{"formula": "a-InGaZnO4 obtained at a quenching rate of 270 K ps⁻¹", "case": "O atom (of a hydroxyl; neighbours Zn at 2.08 Å (which has 5 O), Zn at 2.11 Å (4 O), In at 2.19 Å (5 O); H at 0.975 Å; 0.98 Å from the defect) at interstitial H (charge +1; as a hydroxyl; nearest metals Zn at 2.5 Å, Zn at 2.5 Å, In at 2.7 Å, Ga at 3.0 Å and Ga at 3.0 Å)", "xc": "r2SCAN ΔSCF", "remark": "a learned potential made the glass; without the cell's charged background, about 0.2 eV higher per unit of positive charge", "O 1s XPS binding energy shift vs. the mean over O atoms in the defect-free film [eV]": 1.94}